Simulation summary

Within HSE06 hybrid DFT, the N_i-H_i associate in baddeleyite-type HfO2 (net spin moment: 1 μB for charge +1, 0 μB for charge 0, metastable defect configuration for charge 0) (remark: one charge is never the lowest (negative U); such values missed their lab check) is found to have a relaxation energy in charge state +1, from the equilibrium geometry of charge state 0 of 1.40 eV, a Huang–Rhys factor in charge state +1, starting from the geometry of charge state 0 of 37, a ħω_eff, charge state q = +1, along the +1/0 configuration coordinate of 34 meV, a relaxation energy in charge state 0, from the equilibrium geometry of charge state +1 of 1.51 eV, a Huang–Rhys factor in charge state 0, starting from the geometry of charge state +1 of 38 and a ħω_eff, charge state q = 0, along the +1/0 configuration coordinate of 36 meV.